Calculated properties

According to PET-MAD-S 1.6 (machine-learned potential), Pb3Sn2Se4Te (R3m) (strained +4.5% in shear between [0001] and [1-100]) has an energy relative to the unstrained cell of 6.497 meV/atom and a shear stress of 1.554 GPa.
According to DFT-r2SCAN, Al5C3N (P63mc) ((0001) biaxial strain, ε = +1%) has an energy relative to the unstrained cell of 3.118 meV/atom and a mean in-plane stress, positive in tension of 4.336 GPa.
According to DFT-r2SCAN, CsLiZnSe2 (I-4m2) has a hole mass (harmonic mean over directions) of 0.638 m_e.
At the DFT-PBEsol level, Cs3LaSc2S6 (Cm) shows a shear modulus (Hill average) of 23.85 GPa, a Young's modulus (Hill average) of 60.85 GPa, a highest zone-centre vibration of the computed cell of 285.2 cm⁻¹, an energy of mixing from CsScS2 and CsLaS2 in the R3m structure of 17.96 meV/atom, a Poisson's ratio (Hill average) of 0.276 and a longitudinal speed of sound in a polycrystal of 4.286 km/s.